First-principles data

formula & symmetry & system & functional & remark & result \\
\hline
rhombohedral InB$_3$P$_3$Sb & No. 160 & - & r2SCAN+D4+SOC & - & density of states within about 0.2 eV of the Fermi energy 0.118 states/eV per atom \\
hexagonal AlInV$_4$C$_2$ & No. 187 & - & MACE-MPA-0 (machine-learned potential) & - & lowest ω$_{opt}$(Γ) (< 0 if imaginary) 71.95 cm⁻¹ \\
PbCdSe2 & R-3m & -1% uniaxial strain along [0001] & r2SCAN & - & volume 26.0 Å³/atom \\
orthorhombic ZnNi$_2$Sc$_2$ & No. 71 & - & r2SCAN & - & ρ(300 K) 20.6 μΩ cm \\
Hg2Zn4S3Se3 & P3m1 & +2% uniaxial strain along [0001] & vdW-DF3-opt2 & - & volume 23.5 Å³/atom \\
Rb2TlGaSe6 & Cm & on the lattice of K2TlGaSe6 & PBEsol & without LO-TO splitting & ω$_{max}$(Γ) 191 cm⁻¹ \\
tetragonal perovskite TiPbO$_3$ & - & +2% strain along the [100] axis, no transverse cell relaxation & HSE06 & - & calculated E$_g$^dir 3.986 eV \\
Na2AcYS4 & P2/m & at 1.5 GPa & MS-PBEl & - & volume 24.6 Å³/atom \\